DFT results

We ran PBE on ordered Hf₀.₂₅Zr₀.₅Ti₀.₂₅O₂ (Cmmm, no. 65) ((001) in-plane biaxial strain of -3%, no out-of-plane cell relaxation) (remark: without LO-TO splitting) and found that its maximum zone-center phonon frequency (no LO-TO splitting) is 840 cm-1.
We ran SevenNet-0 (machine-learned potential) on Pb2BiTaO6 (P4/mmm) (remark: without LO-TO splitting) and found that its maximum zone-center phonon frequency (no LO-TO splitting) is 762 cm-1.